Compound & Symmetry & Case & lab value & Method & Remark & Energy of formation [eV] \\
\hline
Al2AsSb & Cm & neutral As vacancy (site 2 of 2), 32-atom cell, from the pure elements & - & PBE & - & 3.77 \\
Li-Ag-Al compound Li$_{2}$AgAl & F$\bar{4}$3m & Ag$_\text{Al}^{×}$, 32-atom supercell, referenced to the pure elements & - & MACE-MPA-0 (machine-learned potential) & - & 0.24 \\
Na2MoO4 & Fd-3m & neutral Mo vacancy, 28-atom cell, from the pure elements & - & TPSS & doubtful: it includes the strain energy of another functional's geometry & 16.06 \\
Na4LiF5 & R-3m & neutral Li-on-Na antisite (site 2 of 2), 30-atom cell, from the pure elements & - & BLYP & doubtful: it includes the strain energy of another functional's geometry & -0.45 \\
Sn3N4 & P31c & neutral N vacancy (site 4 of 4), 28-atom cell, Sn-rich & - & PBEsol & - & 1.51 \\
magnesium zinc oxide (MgZnO$_{2}$) & R$\bar{3}$m & V$_\text{Zn}^{×}$, biaxially strained by -3% in the (0001) plane ({111} in cubic notation), cell of 28 atoms, elemental reference states & - & SevenNet-l3i5 (machine-learned potential) & - & 3.80 \\
SnSi7 & R3 & neutral Si vacancy (next to 3 Si), 32-atom cell, Si-rich & - & PBEsol & - & 0.99 \\
sulvanite-type Cu3TaSe4 & P-43m & neutral Cu vacancy, 32-atom cell, from the pure elements & - & r2SCAN+rVV10 & doubtful: it includes the strain energy of another functional's geometry & 1.09 \\
Al$_{2}$AsGaP$_{2}$ & P1 & Ga$_\text{Al}^{×}$ (site 2 of 4), 24-atom supercell, referenced to the pure elements & - & LDA & doubtful: it includes the strain energy of another functional's geometry & 0.41 \\
Li-Ag compound LiAg$_{3}$ & P6$_{3}$/mmc & V$_\text{Ag}^{×}$, Ag-rich limit, 24-atom supercell & - & PET-OMat-S (machine-learned potential) & - & 0.78 \\
A15 trimolybdenum silicide & - & O$_\text{i}^{×}$, Mo-rich limit, 32-atom supercell & - & PBEsol & - & 0.97 \\
K$_{3}$O$_{9}$Sb$_{2}$Ta & P$\bar{3}$m1 & V$_\text{O}^{×}$ (next to 1 Sb and 1 Ta), 30-atom supercell, referenced to the pure elements & - & PBE & doubtful: it includes the strain energy of another functional's geometry & 2.63 \\
beta-disodium disulfide & - & V$_\text{Na}^{×}$ (site 2 of 2), S-rich limit, 32-atom supercell & - & PBEsol & - & 0.61 \\
Sb3GaSe2Te4 & - & neutral Te vacancy (site 1 of 4) in a sheet, 20-atom cell, from the pure elements & - & PBE & - & 0.75 \\
tin monocarbide & P6$_{3}$mc & V$_\text{C}^{×}$ (site 2 of 2), (0001) biaxial strain ε = +0.8%, 32-atom cell, C-rich limit & - & PBEsol & doubtful & 0.19 \\
barium cobalt oxide (Ba$_{2}$CoO$_{4}$) & Pnma & V$_\text{O}^{×}$ (5-fold site), 28-atom supercell, referenced to the pure elements & - & r²SCAN & not the ground state & 2.44 \\
Mg$_{2}$N$_{4}$SiSn & Pc & V$_\text{N}^{×}$ (site 1 of 4), 32-atom supercell, referenced to the pure elements & - & BLYP & doubtful: it includes the strain energy of another functional's geometry & 4.69 \\
ZrHf3O8 & Pmmm & neutral O vacancy (site 1 of 4), 24-atom cell, from the pure elements & - & SevenNet-l3i5+D3(BJ) (machine-learned potential) & - & 7.01 \\
Al$_{2}$AsP & R3m & V$_\text{As}^{×}$, biaxially strained by +1.2% in the (0001) plane ({111} in cubic notation), cell of 52 atoms, elemental reference states & - & SevenNet-0 (machine-learned potential) & - & 3.43 \\
CuInSSe & R3m & Cu$_\text{i}^{×}$, 28-atom supercell, referenced to the pure elements & - & PBE & - & 1.31 \\
Fe-Co-Ni compound Fe$_{3}$CoNi$_{8}$ & Cmmm & Co$_\text{Fe}^{×}$ (next to 2 Co and 10 Ni), 24-atom supercell, referenced to the pure elements & - & r²SCAN & doubtful: it includes the strain energy of another functional's geometry & 0.56 \\
hcp iridium & P6$_{3}$/mmc & V$_\text{Ir}^{×}$, 36-atom supercell, referenced to the pure elements & Ir (Fm-3m): vacancy formation energy 1.97 eV & PBEsol & - & 1.43 \\
C$_{4}$Ge$_{4}$Si$_{5}$Sn$_{3}$ & P3m1 & V$_\text{Ge}^{×}$ (site 4 of 4), 48-atom supercell, referenced to the pure elements & - & r²SCAN & doubtful: the cells may differ in a second way, such as a distortion that only some of them made, so their differences needn't come from the stated change & -1.84 \\
GeSi5 & P3m1 & neutral Si interstitial, 24-atom cell, Ge-rich & - & SCAN & doubtful: it includes the strain energy of another functional's geometry & 4.08 \\
niobium disilicide & P3$_{2}$12 & V$_\text{Si}^{×}$, Nb-rich limit, 27-atom supercell & - & SevenNet-l3i5 (machine-learned potential) & - & 0.99 \\
rhombohedral molybdenum(IV) selenide & - & Mo$_\text{i}^{×}$, Se-rich limit, 36-atom supercell & - & SevenNet-l3i5 (machine-learned potential) & doubtful: it includes the strain energy of another functional's geometry & 4.61 \\
Hf$_{3}$N$_{8}$Si$_{3}$ & R3 & V$_\text{Si}^{×}$, 28-atom supercell, referenced to the pure elements & - & WC & doubtful: it includes the strain energy of another functional's geometry & 7.54 \\
zirconium titanium silicide (ZrTiSi$_{2}$) & Pmn2$_{1}$ & V$_\text{Zr}^{×}$, 32-atom supercell, referenced to the pure elements & - & PET-MAD-S 1.6 (machine-learned potential) & - & 3.76 \\
Hf2CN & R-3m & neutral C vacancy, 28-atom cell, from the pure elements & - & revTPSS & doubtful: it includes the strain energy of another functional's geometry & 2.28 \\
zinc-blende InAs & F-43m & neutral In interstitial, 32-atom cell, As-rich & - & PBEsol & - & 3.02 \\
SnGeSi2O8 & C2 & neutral O vacancy (site 3 of 4), 24-atom cell, from the pure elements & - & PBEsol & - & 3.51 \\
Na-Mg-Au compound Na$_{4}$MgAu & I422 & Au$_\text{Na}^{×}$, 24-atom supercell, referenced to the pure elements & - & PET-OMAD-S (machine-learned potential) & - & -0.44 \\